{"compound": "Ge•(Si₂Ge) dangling bond near the relaxed Si0.25Ge0.75(001)/SiO2 boundary", "system": "1.4 Å into the Si0.25Ge0.75 from interface 1, total charge +1, reaction: Ge-H → bare Ge + H in a nearby bond", "method": "HISS", "remark": "one path at one site in one model; the same calculation in HSE06 missed its lab check", "ETS − EFS [eV]": 0.71}
{"compound": "rhombohedral Bi2Se3", "space_group": "R-3m", "system": "N_i defect", "method": "r2SCAN+rVV10", "remark": "the spin is unsure; a lower state may be missing", "number of unpaired electrons in the +2 charge state": 1, "number of unpaired electrons in the -1 charge state": 0.0, "local magnetic moment on the N atom in charge state +2, within its PAW sphere [μ_B]": 0.13}
{"compound": "ordered Mg0.75Cd0.25Te", "space_group": "P-43m", "system": "Re_Cd defect, ordered alloy", "method": "HSE06", "highest stable defect charge state [e]": 2, "q_min (lowest stable charge state) [e]": 0.00}
{"compound": "interstitial H at the Σ3 (112)[1-10] symmetric tilt grain boundary in diamond-cubic Si", "system": "charge -1, one solute atom per 1.45 nm²", "method": "HSE06", "remark": "not checked against measurements; no finite-size charge correction", "E_seg at the most stable segregation site, relative to an interstitial site in bulk Si (negative if bound) [eV]": -0.69}